DFT results

compound  space group  theory  result
Y2WRu5B2 (yttrium tungsten ruthenium boride)  P4/mbm  r2SCAN  density of states at the Fermi level with spin-orbit coupling 0.52 per eV per atom; atomization energy per atom with SOC 6.32 eV atom⁻¹
PtZn2Ga8 intermetallic  C2/m  r2SCAN  density of states at the Fermi level with spin-orbit coupling 0.27 per eV per atom